Calculated properties

Within r²SCAN, SrCuMg(PO4)2 (space group P-1) is found to have a stiffness matrix element C11 of 169 GPa, a stiffness matrix element C12 of 66.7 GPa, a stiffness matrix element C13 of 58.3 GPa, a stiffness matrix element C22 of 179 GPa, a stiffness matrix element C23 of 66.3 GPa and a stiffness matrix element C33 of 158 GPa.

Within r²SCAN, Ti3Nb3Sn2 (space group Pmm2) is found to have a total spin moment (SOC included) of 3.43 μB per formula unit.

NaCr₃Se₃ (sodium chromium selenide) (space group P6₃/m) was studied in r²SCAN, where its average Bader volume of Na equals 10.6 Å^3, its average Bader volume of Cr equals 13.1 Å^3 and its average Bader volume of Se equals 32.0 Å^3.

HfTiPd2Cu2In2 (space group P-4m2) was studied in r²SCAN (remark: metallic, and in good metals electrons carry most of the heat), where its bulk modulus divided by modulus of rigidity equals 3.60, its speed of longitudinal sound waves equals 4.45 km/s, its transverse sound velocity equals 2.01 km/s, its Debye sound velocity vD equals 2.26 km/s, its Debye temperature equals 266 K and its theoretical minimum κL equals 0.73 W/m-K.

AgFRaTe (space group P4/nmm) was studied in r²SCAN+rVV10, where its electron mass m* in the basal (ab) plane equals 0.22 m₀ and its electron effective mass along c equals 0.30 m₀.

MnNi₁₄As (manganese nickel arsenide) (space group P4/mmm) was studied in r²SCAN, where its As quadrupolar coupling magnitude equals 3.37 MHz and its highest NQR transition frequency for As equals 1.68 MHz.

Ba2Co2AlF11 (space group P32) was studied in r²SCAN+U shifted to the HSE06 gap, where its energy at which direct absorption first reaches 1 per micrometre equals 6.31 eV, its calculated absorption edge offset above Eg equals 1.33 eV, its energy at which direct absorption first reaches 10 per micrometre equals 8.58 eV, its linear absorption coefficient (direct transitions, 589 nm) equals 0.00 per μm and its ideal PCE at 0.5 μm absorber thickness (direct transitions only) equals 0.0 %.

Within r²SCAN+rVV10, TiBi (space group P4/nmm) is found to have an optical reflectivity R at 450 nm of 45 %, an optical reflectivity R at 550 nm of 46 %, an optical reflectivity R at 633 nm of 50 % and an optical reflectivity R at 650 nm of 50 %.